LiCrMo2O8 (space group P-1, triclinic) was studied in r2SCAN+U, where its elastic tensor component C44 equals 27.5 GPa, its elastic tensor component C55 equals 39.6 GPa, its elastic tensor component C66 equals 31.5 GPa, its elastic tensor component C14 equals 8.6 GPa, its elastic tensor component C15 equals 2.2 GPa and its elastic tensor component C16 equals -6.1 GPa. FrRbTe5 (space group Cm, monoclinic) was studied in r2SCAN+rVV10, where its density of states effective mass for electrons equals 1.5 m₀, its effective density of states in the conduction band at 300 K equals 4.6e+19 cm^-3, its spacing of the two lowest CBs equals 0.51 eV, its hole effective mass equals 0.42 m₀, its m_h* (DOS) equals 0.46 m₀ and its N_v at 300 K equals 7.9e+18 cm^-3.